First-principles data

BaSrTi2O6 [Pmm2] was studied in MACE-MPA-0+D3(BJ) (machine-learned potential), where its cell volume per atom equals 12.6 Å^3/atom.